Task: estimate the PBEsol on HSE06 geometries result for a C dangling bond (backed by three Si) (charge -1; 0.8 Å into the 4H-SiC from the interface; nearest its centre are C at 0.0 Å, Si at 1.8 Å and Si at 1.8 Å) in a stack of SiO2 film on (11-20)-oriented 4H-SiC (remark: atoms' shifts narrowly missed their lab check; one small model of the interface).
Answer: defect-induced initial-state ΔE_B(C 1s) for one atom at a distance of 0.0 Å from the defect center -1.74 eV, mean initial-state Si 2p core-electron binding energy shift (ΔCEBE) induced by the defect on 2 atoms lying 1.8 Å from its centre, the lower in value of 2 classes at that radius -0.88 eV, defect-induced Si 2p XPS binding energy shift in the initial-state approximation for the one atom of the higher-valued of 2 types located 1.8 Å from the center of the defect -0.83 eV, average initial-state C 1s BE shift due to the defect for 3 atoms 3.0 Å from its center -0.60 eV, defect-induced O 1s BE shift without final-state effects (one atom 3.0 Å from the defect center, lower signed value of the 2 site types there) -0.71 eV and defect-induced initial-state O 1s binding-energy shift averaged over 2 atoms 3.0 Å from the defect center (higher-valued of 2 site types at that distance) -0.62 eV

Task: estimate the r2SCAN ΔSCF result for an In atom (with a share of the trapped electrons; neighbours O at 2.12, 2.16, 2.18, 2.25 and 2.48 Å; nearest metal In at 2.74 Å; 5.03 Å from the defect) at interstitial H (charge -1; as a hydroxyl; nearest metals In at 2.6 Å, Zn at 2.6 Å, In at 2.7 Å, In at 2.8 Å and Zn at 2.9 Å) in amorphous In-Ga-Zn oxide (In:Ga:Zn = 10:1:1) (remark: not checked against measurements; a learned potential made the glass; it may ionize in a larger cell; metals trap two of the electrons, and in HSE06 such forms are almost never as stable as charge +1; without the cell's charged background, about 0.2 eV higher per unit of positive charge).
Answer: In 3d core-level binding energy shift relative to the In average in the defect-free film -0.64 eV

Task: estimate the transition-state theory on rev-vdW-DF2//r2SCAN+rVV10 result for the reaction [C6H5N]H* + Mo(NtBu)2(NMe2)2 → [C6H5N]Mo(NtBu)2(NMe2)* + HNMe2 (Mo(NtBu)2(NMe2)2 = bis(tert-butylimido)bis(dimethylamido)molybdenum) at a full inhibitor layer of aniline (bound by aniline → C6H6N* + ½ H2; 4.5 per nm²), less one molecule per cell, on bare TiN(100) (1.78 nm² cell, gas at 10 Pa) (remark: not checked against measurements; an unconfirmed saddle; with estimated vibrations).
Answer: Arrhenius activation energy of the surface reaction starting from the adsorbed state at 250 °C 1.51 eV, log10 of the surface reaction rate constant relative to the adsorbed state, k in s⁻¹, T = 250 °C -6.0 and base-10 logarithm of the reactive sticking coefficient, 250 °C -23.9

Task: estimate the r2SCAN ΔSCF on r2SCAN+rVV10 geometries result for a Zr atom (in Cl3H2HfO3Zr; bonded to 2 O and 3 Cl) of the adsorbed product of the step Hf-O-H* + ZrCl4 → Hf-O-ZrCl3* + HCl (earlier: HfCl4 binds at O-H and loses Cl as HCl, then H2O replaces the grafted group's Cl with OH, releasing HCl (three times)) on α-cristobalite SiO2(101) with 4.9 single silanols per nm² (coverage 0.61 per nm²) (remark: its lab check passed, but had no case like this; its calibration, in a metal, may not carry over; the product may have lower forms; less sure for a transition metal in a compound).
Answer: Zr 3d5/2 binding energy (referenced to the vacuum level of the adsorbate-free surface, calibrated to one measured line) 188.20 eV

Task: estimate the LDA result for wurtzite-structure ZnO with 41.7% of its cation sites occupied by Be (zero stress, single Zn28Be20O48 SQS, lowest-energy unconstrained switching path found, 48 f.u. reversed) (remark: not checked against measurements).
Answer: activation barrier for ferroelectric switching 58.6 meV per formula unit

Q: What does r2SCAN+rVV10 give for a freestanding (011)-oriented Hf0.5Zr0.5O2 thin film 8 cation layers thick, cut from the ferroelectric orthorhombic Pca2_1 phase (polar c axis, layer-by-layer Hf/Zr ordering, 1 adsorbed HF per face per 37 Å² surface unit cell) (remark: not checked against measurements; it may have no barrier to the lower form; only metastable)?
A: The interlayer relaxation between cation layers 7 and 8 relative to the bulk (numbered from the positive polar surface) is -11.4 %.

Q: What does harmonic transition-state theory on optB88-vdW//rev-vdW-DF2 give for the reaction SiO* → O* + Si* on Mo(110) precovered with 16.9 Si per nm² (1.12 nm² cell) (remark: the same calculation in rev-vdW-DF2 missed its lab check on clean surfaces' barriers; the barrier may be too high, as the path starts above the reactants' lowest state)?
A: The log10(k_f/s⁻¹) at 200 °C is 6.5, the log10(k_f/s⁻¹) at 300 °C is 7.6, the log10(k_f/s⁻¹) at 400 °C is 8.4 and the log10 of the fraction of gas-phase collisions with the surface that lead to reaction at 300 °C is 0.0.

Q: What does LC-ωPBE-D3(BJ)/SMD//B3LYP-D4 give for aqueous-phase Ge–O bond scission by HF + H3O⁺ in the GeO2 model cluster GeF3-OGe(OH)3 (reactants plus 3 explicit H2O, preformed etchant complex conc. 1 M, associative mechanism) (remark: this method missed its lab check)?
A: The ΔG‡(25 °C, largest rise from reactants or any earlier minimum) is 42.1 kJ/mol and the log10 of the Eyring rate constant per bond (s⁻¹) at 25 °C and 1 M preassociated etchant is 5.4.

Q: What does PBEsol give for diffusion of the interstitial O in bulk CsCl-type RuAl (remark: not checked against measurements)?
A: The migration energy is 1.38 eV.

Task: estimate the CCSD(T)//ωB97X-D3(BJ) result for dissociative electron attachment to gas-phase PF2 yielding F⁻ and PF (remark: not checked against measurements).
Answer: thermochemical reaction threshold ΔE(0 K) 1.73 eV

Task: estimate the LAK with a full core hole on r2SCAN geometries result for an O atom (neighbours Ga at 1.83 Å (which has 4 O), Ga at 1.97 Å (5 O), In at 2.15 Å (6 O)) in amorphous In-Ga-Zn oxide (In:Ga:Zn = 4:2:3) (defect-free, quenched sample 1, 1 eV broadening, energy scale calibrated to ZnO's measured peak) (remark: such values missed their lab check; a learned potential made the glass).
Answer: photon energy at which the O K-edge absorption cross section first reaches 0.25 Mb 532.35 eV, intensity-weighted mean energy of the O K-edge absorption (528–548 eV) 538.62 eV, energy of the 1st of 2 peaks in the oxygen K-edge X-ray absorption spectrum 534.4 eV and energy of the 2nd of 2 maxima in the oxygen K-edge X-ray absorption spectrum 538.4 eV

Task: estimate the r2SCAN result for an O atom (bonded to 2 In and 1 Ga; 2.94 Å from the defect) at an O vacancy holding one H (charge +1; as H on metal; the missing O was bonded to 3 In and 1 Zn; nearest metals Zn at 1.9 Å, In at 2.1 Å, In at 2.5 Å, In at 2.6 Å and Zn at 3.5 Å) in a-InGaZnO (In:Ga:Zn = 2:1:1) (remark: not checked against measurements; a learned potential made the glass; without the cell's charged background, about 0.2 eV higher per unit of positive charge; with the core hole its sign may differ).
Answer: O 1s binding energy shift without final-state effects, relative to the O average in the defect-free film 0.01 eV and O 1s binding energy shift without final-state effects, relative to the same atom in the absence of the defect 0.20 eV